DFT results

When tetragonal Pb₄MgSe₂Te₃ (space group #107) is calculated with PET-OMat-S (machine-learned potential), the cell volume per atom is 31.8 Å³/atom.